TiTa in P-6m2 by PW91 -> density of states within about 0.2 eV of the Fermi energy 1.439 states/eV per atom, Fermi velocity averaged over the Fermi surface 3.312 10⁵ m/s